Simulation summary

Q: What does r²SCAN give for HfNbO4 (P21/c)?
A: The slope of ln(magnetic moment) vs. ln(volume) is 0.29 and the bulk modulus −V(∂P/∂V) is 234 GPa.